DFT results

1. monoclinic Rb6Au2OCl2 in C2/m: r2SCAN+rVV10 energy of formation -1.17 eV per atom